When VTiSi2 (Pmmm) is calculated with PET-MAD-S 1.6 (machine-learned potential), the volume is 14 Å³ per atom.